r²SCAN predicts that Au2Zn2Sb (space group I4/mmm) has an interband contribution to ε2 at 3 eV of 14 and an interband contribution to ε2 at 5 eV of 5.0.
r²SCAN gives Ca2MgAg3Zn4 (space group P-4m2) an interband contribution to ε2 at 3 eV of 3.7 and an interband contribution to ε2 at 5 eV of 3.4.